1. step in which adsorbed CH3C(CH)CC(CH2)CH3 and adsorbed O react to give adsorbed CH3C(CH)CC(CH)CH3 and adsorbed OH on Ru(10-11): harmonic transition-state theory on RPBE//rev-vdW-DF2 log10 of the forward rate constant in s⁻¹ (200 °C, per site at unit coverages) -1.2, log10 of the forward rate constant in s⁻¹ (300 °C, per site at unit coverages) 1.4, log10 of the forward rate constant in s⁻¹ (400 °C, per site at unit coverages) 3.2, log10 of the backward rate constant in s⁻¹ (300 °C, per site at unit coverages) 2.8
2. splitting of surface-bound PO into adsorbed oxygen and phosphorus atoms on Al-terminated Al3Ti(110): harmonic transition-state theory on optB88-vdW//rev-vdW-DF2 (remark: the same calculation in rev-vdW-DF2 missed its lab check on barriers; the saddle is mainly another motion than the bond's breaking) log10 of the forward rate constant in s⁻¹ (200 °C) 11.3, log10 of the forward rate constant in s⁻¹ (300 °C) 11.6, log10 of the forward rate constant in s⁻¹ (400 °C) 11.8, log10 of the backward rate constant in s⁻¹ (300 °C, per site at unit coverages) -3.7
3. *CH3CHCH2 → *CH2CHCH2 + *H on NiSi2(111) (Si-terminated): harmonic transition-state theory on rev-vdW-DF2 (remark: this method missed its lab check on barriers) log10 of the forward rate constant in s⁻¹ (200 °C) 5.6, log10 of the forward rate constant in s⁻¹ (300 °C) 7.0, log10 of the forward rate constant in s⁻¹ (400 °C) 8.0, log10 of the backward rate constant in s⁻¹ (300 °C, per site at unit coverages) 8.2, log10 of the reaction probability per collision from the gas (300 °C) -2.0
4. F-transfer step from adsorbed CF3 to the Rh(111) surface, CF3* → CF2* + F*: harmonic transition-state theory on r2SCAN+rVV10//rev-vdW-DF2 (remark: the same calculation in rev-vdW-DF2 missed its lab check on barriers; the slab's lower magnetic state isn't used) log10 of the forward rate constant in s⁻¹ (200 °C) 9.3, log10 of the forward rate constant in s⁻¹ (300 °C) 9.9, log10 of the forward rate constant in s⁻¹ (400 °C) 10.3, log10 of the backward rate constant in s⁻¹ (300 °C, per site at unit coverages) 7.6
5. dissociation of adsorbed SiFI3 into adsorbed SiI3 and an adsorbed F atom on Si-terminated MnP-type RhSi(011) (axes b < a < c): harmonic transition-state theory on RPBE//rev-vdW-DF2 (remark: the path may rise further; only an estimate, as no saddle converged; a reactant or product has no intact minimum; further bonds break past the saddle; the reactant is unbound in this method, so this means little) log10 of the forward rate constant in s⁻¹ (200 °C) 7.6, log10 of the forward rate constant in s⁻¹ (300 °C) 8.5, log10 of the forward rate constant in s⁻¹ (400 °C) 9.1
6. reaction MoO2Br2* + Si* → MoO2Br* + SiBr* on Si-terminated tetragonal MoSi2(112) precovered with 12.1 O per nm², 1.24 nm² cell: harmonic transition-state theory on r2SCAN+rVV10//rev-vdW-DF2 (remark: the same calculation in rev-vdW-DF2 missed its lab check on clean surfaces' barriers; the surface itself rearranges; the layer rearranges into a higher form than its reference, and a lower one may exist; it may split as it lands; the layer has a lower arrangement that the search missed; the barrier may be too high, as the path starts above the reactants' lowest state; the saddle has no imaginary mode on a rigid slab; may include a further rebuilding of the surface) log10 of the forward rate constant in s⁻¹ (200 °C, per site at unit coverages) -21.5, log10 of the forward rate constant in s⁻¹ (300 °C, per site at unit coverages) -15.9, log10 of the forward rate constant in s⁻¹ (400 °C, per site at unit coverages) -12.0
7. the reaction SiClOC(CH3)(CHC(CH3)(O))* → acac* + SiCl* on Ni/Si-terminated NiSi(111), acac: acetylacetonate: harmonic transition-state theory on RPBE//rev-vdW-DF2 (remark: the barrier may be too low, as DFT didn't follow the whole path) log10 of the forward rate constant in s⁻¹ (200 °C) 9.6, log10 of the forward rate constant in s⁻¹ (300 °C) 10.4, log10 of the forward rate constant in s⁻¹ (400 °C) 11.0, log10 of the backward rate constant in s⁻¹ (300 °C, per site at unit coverages) 3.5
8. CH2CHCH* dissociation to CHCHCH* + H* on the CoSi2(110) surface exposing both Co and Si: harmonic transition-state theory on r2SCAN+rVV10//rev-vdW-DF2 (remark: the same calculation in rev-vdW-DF2 missed its lab check on barriers) log10 of the forward rate constant in s⁻¹ (200 °C) 5.4, log10 of the forward rate constant in s⁻¹ (300 °C) 6.8, log10 of the forward rate constant in s⁻¹ (400 °C) 7.8, log10 of the backward rate constant in s⁻¹ (300 °C, per site at unit coverages) 1.5
9. H2(ads) → 2 H(ads) on Ir(111) covered with 1.9 CH2CHCH2 nm⁻², 1.03 nm² cell: harmonic transition-state theory on r2SCAN+rVV10//rev-vdW-DF2 (remark: the same calculation in rev-vdW-DF2 missed its lab check on clean surfaces' barriers; the saddle is mainly another motion than the bond's breaking) log10 of the forward rate constant in s⁻¹ (200 °C) 11.1, log10 of the forward rate constant in s⁻¹ (300 °C) 11.2, log10 of the forward rate constant in s⁻¹ (400 °C) 11.3, log10 of the backward rate constant in s⁻¹ (300 °C, per site at unit coverages) 4.3, log10 of the reaction probability per collision from the gas (300 °C, if the layer doesn't block it) -1.1
10. Al(CH3O)(CH3)2(ads) → Al(CH3)2(ads) + CH3O(ads) on Al3Ta(110) with Al termination: harmonic transition-state theory on rev-vdW-DF2 (remark: this method missed its lab check on barriers) log10 of the forward rate constant in s⁻¹ (200 °C) 4.5, log10 of the forward rate constant in s⁻¹ (300 °C) 5.9, log10 of the forward rate constant in s⁻¹ (400 °C) 6.9, log10 of the backward rate constant in s⁻¹ (300 °C, per site at unit coverages) 10.1, log10 of the reaction probability per collision from the gas (300 °C) 0.0
11. surface reaction SiI3CH3(a) → CH3(a) + SiI3(a) over Si-terminated PtSi(011) (axes b < a < c): harmonic transition-state theory on optB88-vdW//rev-vdW-DF2 (remark: the same calculation in rev-vdW-DF2 missed its lab check on barriers; only an estimate, as no saddle converged; further bonds break past the saddle) log10 of the forward rate constant in s⁻¹ (200 °C) -2.2, log10 of the forward rate constant in s⁻¹ (300 °C) 0.5, log10 of the forward rate constant in s⁻¹ (400 °C) 2.4, log10 of the reaction probability per collision from the gas (300 °C) -10.1
12. TiSi2(131) surface step CH3NCH(ad) → CH3NC(ad) + H(ad) (Strukturbericht C54, Si/Ti-terminated, cell edges a < b < c): harmonic transition-state theory on r2SCAN+rVV10//rev-vdW-DF2 (remark: the same calculation in rev-vdW-DF2 missed its lab check on barriers) log10 of the forward rate constant in s⁻¹ (200 °C) 6.4, log10 of the forward rate constant in s⁻¹ (300 °C) 7.8, log10 of the forward rate constant in s⁻¹ (400 °C) 8.7, log10 of the backward rate constant in s⁻¹ (300 °C, per site at unit coverages) 10.4
13. decomposition of adsorbed CH3C(O)2CC(CH2)O to adsorbed CH3C(O)O and adsorbed CH2C(C)O on the Mo(111) surface: harmonic transition-state theory on RPBE//rev-vdW-DF2 log10 of the forward rate constant in s⁻¹ (200 °C) 9.6, log10 of the forward rate constant in s⁻¹ (300 °C) 10.3, log10 of the forward rate constant in s⁻¹ (400 °C) 10.8, log10 of the backward rate constant in s⁻¹ (300 °C, per site at unit coverages) -0.3
14. H-transfer step from adsorbed CH2OH to the Ni(111) surface, CH2OH* → CHOH* + H*: harmonic transition-state theory on rev-vdW-DF2 (remark: this method missed its lab check on barriers) log10 of the forward rate constant in s⁻¹ (200 °C) 9.9, log10 of the forward rate constant in s⁻¹ (300 °C) 10.6, log10 of the forward rate constant in s⁻¹ (400 °C) 11.0, log10 of the backward rate constant in s⁻¹ (300 °C, per site at unit coverages) 6.6
15. the reaction HCOOH* → CHOH* + O* on W(110): harmonic transition-state theory on RPBE//rev-vdW-DF2 log10 of the forward rate constant in s⁻¹ (200 °C) 9.7, log10 of the forward rate constant in s⁻¹ (300 °C) 10.3, log10 of the forward rate constant in s⁻¹ (400 °C) 10.8, log10 of the backward rate constant in s⁻¹ (300 °C, per site at unit coverages) -1.7, log10 of the reaction probability per collision from the gas (300 °C) -1.1
16. the reaction Sc(N(CH3)2)2* + H* → Sc(N(CH3)2)* + HN(CH3)2* on Al/Sc-terminated Al3Sc(111): harmonic transition-state theory on RPBE//rev-vdW-DF2 (remark: the saddle is only one stage's, and another may be higher; DFT didn't follow the whole path) log10 of the forward rate constant in s⁻¹ (200 °C, per site at unit coverages) 4.3, log10 of the forward rate constant in s⁻¹ (300 °C, per site at unit coverages) 6.1, log10 of the forward rate constant in s⁻¹ (400 °C, per site at unit coverages) 7.3, log10 of the backward rate constant in s⁻¹ (300 °C, per site at unit coverages) 11.3
17. reaction Ta(Cp)* + H* → Ta* + CpH* on Si-terminated TaSi2(10-12): harmonic transition-state theory on rev-vdW-DF2 (remark: this method missed its lab check on barriers; the saddle is only one stage's, and another may be higher; DFT didn't follow the whole path) log10 of the forward rate constant in s⁻¹ (200 °C, per site at unit coverages) -29.9, log10 of the forward rate constant in s⁻¹ (300 °C, per site at unit coverages) -22.6, log10 of the forward rate constant in s⁻¹ (400 °C, per site at unit coverages) -17.4, log10 of the backward rate constant in s⁻¹ (300 °C, per site at unit coverages) 0.3
18. the reaction Co(iPr-amd)2* + H* → Co(iPr-amd)* + HiPr-amd* on Co(0001), HiPr-amd: N,N'-diisopropylacetamidine, iPr-amd: N,N'-diisopropylacetamidinate: harmonic transition-state theory on rev-vdW-DF2 (remark: this method missed its lab check on barriers; the saddle is only one stage's, and another may be higher; the barrier may be far too high, as the path may not begin at the reactant's lowest pose; DFT didn't follow the whole path) log10 of the forward rate constant in s⁻¹ (200 °C, per site at unit coverages) -12.3, log10 of the forward rate constant in s⁻¹ (300 °C, per site at unit coverages) -8.3, log10 of the forward rate constant in s⁻¹ (400 °C, per site at unit coverages) -5.4, log10 of the backward rate constant in s⁻¹ (300 °C, per site at unit coverages) -8.4
19. CH3CHCH2N(CH3)CH3* → CH3CHCH2* + N(CH3)2* on Al-terminated θ-CuAl2(001): harmonic transition-state theory on r2SCAN+rVV10//rev-vdW-DF2 (remark: the same calculation in rev-vdW-DF2 missed its lab check on barriers) log10 of the forward rate constant in s⁻¹ (200 °C) 2.5, log10 of the forward rate constant in s⁻¹ (300 °C) 4.6, log10 of the forward rate constant in s⁻¹ (400 °C) 6.1, log10 of the backward rate constant in s⁻¹ (300 °C, per site at unit coverages) -3.0
20. the reaction cyclo[CH(SiCl2)CHCHCHCH]* → cyclo[CH(SiCl)CHCHCHCH]* + Cl* on Si-terminated IrSi(011) (axes b < a < c): harmonic transition-state theory on optB88-vdW//rev-vdW-DF2 (remark: the same calculation in rev-vdW-DF2 missed its lab check on barriers) log10 of the forward rate constant in s⁻¹ (200 °C) 8.0, log10 of the forward rate constant in s⁻¹ (300 °C) 8.9, log10 of the forward rate constant in s⁻¹ (400 °C) 9.5, log10 of the backward rate constant in s⁻¹ (300 °C, per site at unit coverages) 9.2
21. the reaction AlClI2* → AlI2* + Cl* on Al/Ir-terminated IrAl(110): harmonic transition-state theory on r2SCAN+rVV10//rev-vdW-DF2 (remark: the same calculation in rev-vdW-DF2 missed its lab check on barriers; further bonds break past the saddle) log10 of the forward rate constant in s⁻¹ (200 °C) 3.4, log10 of the forward rate constant in s⁻¹ (300 °C) 5.0, log10 of the forward rate constant in s⁻¹ (400 °C) 6.1, log10 of the backward rate constant in s⁻¹ (300 °C, per site at unit coverages) 12.2, log10 of the reaction probability per collision from the gas (300 °C) 0.0
22. CH2NH* dissociation to CHNH* + H* on the NiAl(110) surface exposing both Al and Ni: harmonic transition-state theory on rev-vdW-DF2 (remark: this method missed its lab check on barriers) log10 of the forward rate constant in s⁻¹ (200 °C) 9.6, log10 of the forward rate constant in s⁻¹ (300 °C) 10.2, log10 of the forward rate constant in s⁻¹ (400 °C) 10.7, log10 of the backward rate constant in s⁻¹ (300 °C, per site at unit coverages) 8.3, log10 of the reaction probability per collision from the gas (300 °C) 0.0
23. Cu–I bond scission of CuI* to Cu* + I* over Cu(111): harmonic transition-state theory on r2SCAN+rVV10//rev-vdW-DF2 (remark: the same calculation in rev-vdW-DF2 missed its lab check on barriers) log10 of the forward rate constant in s⁻¹ (200 °C) 10.8, log10 of the forward rate constant in s⁻¹ (300 °C) 11.1, log10 of the forward rate constant in s⁻¹ (400 °C) 11.2, log10 of the backward rate constant in s⁻¹ (300 °C, per site at unit coverages) 11.5, log10 of the reaction probability per collision from the gas (300 °C) 0.0
24. elementary step MoO(OH)Cl2* + H* → MoOCl2* + H2O* on β-Mo2N(001) with mixed Mo/N termination: harmonic transition-state theory on rev-vdW-DF2 (remark: this method missed its lab check on barriers) log10 of the forward rate constant in s⁻¹ (200 °C, per site at unit coverages) -7.2, log10 of the forward rate constant in s⁻¹ (300 °C, per site at unit coverages) -3.4, log10 of the forward rate constant in s⁻¹ (400 °C, per site at unit coverages) -0.8, log10 of the backward rate constant in s⁻¹ (300 °C, per site at unit coverages) 9.6
25. Cl atom transfer from adsorbed SiCl3N(CH3)2 to the Si-terminated (112) surface of tetragonal WSi2, leaving SiCl2N(CH3)2*: harmonic transition-state theory on r2SCAN+rVV10//rev-vdW-DF2 (remark: the same calculation in rev-vdW-DF2 missed its lab check on barriers) log10 of the forward rate constant in s⁻¹ (200 °C) 5.1, log10 of the forward rate constant in s⁻¹ (300 °C) 6.4, log10 of the forward rate constant in s⁻¹ (400 °C) 7.3, log10 of the backward rate constant in s⁻¹ (300 °C, per site at unit coverages) -7.4, log10 of the reaction probability per collision from the gas (300 °C) -3.3
26. elementary step Ti(NH)Br3* + H* → Ti(NH)Br2* + HBr* on N/Ti-terminated TiN(100): harmonic transition-state theory on rev-vdW-DF2 (remark: this method missed its lab check on barriers; freeing the products takes more than this barrier; a reactant or product has no intact minimum) log10 of the forward rate constant in s⁻¹ (200 °C, per site at unit coverages) -5.2, log10 of the forward rate constant in s⁻¹ (300 °C, per site at unit coverages) -1.8, log10 of the forward rate constant in s⁻¹ (400 °C, per site at unit coverages) 0.5
27. surface reaction C2H5* → CH3CH* + H* on the Ni-terminated δ-Ni2Si(100) surface (axes b < a < c): harmonic transition-state theory on optB88-vdW//rev-vdW-DF2 (remark: the same calculation in rev-vdW-DF2 missed its lab check on barriers) log10 of the forward rate constant in s⁻¹ (200 °C) 6.8, log10 of the forward rate constant in s⁻¹ (300 °C) 7.9, log10 of the forward rate constant in s⁻¹ (400 °C) 8.7, log10 of the backward rate constant in s⁻¹ (300 °C, per site at unit coverages) 10.4
28. conversion of the adsorbed amidinate complex Al(Me-amd)Cl2 to surface-bound Al(Me-amd)Cl and Cl species on RhAl(110) terminated by a mixed aluminum–rhodium layer, Me-amd: N,N'-dimethylacetamidinate: harmonic transition-state theory on rev-vdW-DF2 (remark: this method missed its lab check on barriers) log10 of the forward rate constant in s⁻¹ (200 °C) 12.6, log10 of the forward rate constant in s⁻¹ (300 °C) 12.7, log10 of the forward rate constant in s⁻¹ (400 °C) 12.8, log10 of the backward rate constant in s⁻¹ (300 °C, per site at unit coverages) 10.0, log10 of the reaction probability per collision from the gas (300 °C) 0.0